HfO2 glass, reaction Hf-O + NH3 → Hf-NH2 + H-O of one molecule with one Hf-O bond, at one 3.55 Å bond chosen for a low-lying TS, where the attacked Hf has 6 O neighbors and the leaving O has 3 Hf, at 85°, 95° and 126° to the bond | transition-state theory on r2SCAN+rVV10 (remark: not checked against measurements; a learned potential made the glass; other bonds change too; the attacked bond doesn't fully break; no tunnelling or back reaction) | log10 of the prefactor in s⁻¹ (including the zero-point term, 25 °C): 14.4 | log10 of the prefactor in s⁻¹ (including the zero-point term, 400 °C): 13.7 | log10 of the prefactor in s⁻¹ (including the zero-point term, 900 °C): 13.5
a-SiOCN containing 11 at.% H (Si40O40N18C10H14 cell), reaction Si-N + HCl → Si-Cl + H-N of one molecule with one Si-N bond, for a single 1.69 Å bond selected for its low transition-state energy, attacked Si coordinated by 2 O and 2 N, leaving N by 1 H and 2 Si at 117° and 135° to that bond | transition-state theory on r2SCAN+rVV10 (remark: not checked against measurements; the glass is a bond-switching model; the highest of 2 saddles; the attacked bond doesn't fully break; a higher saddle may lie on the way; no tunnelling or back reaction) | log10 of the prefactor in s⁻¹ (including the zero-point term, 25 °C): 10.2 | log10 of the rate constant in s⁻¹ (once the molecule is beside the bond, 400 °C): 5.0 | log10 of the rate per bond in s⁻¹ (in equilibrium with the gas at 1 bar, 400 °C): 2.3 | log10 of the prefactor in s⁻¹ (including the zero-point term, 400 °C): 11.0 | log10 of the rate constant in s⁻¹ (once the molecule is beside the bond, 900 °C): 7.7 | log10 of the rate per bond in s⁻¹ (in equilibrium with the gas at 1 bar, 900 °C): 3.6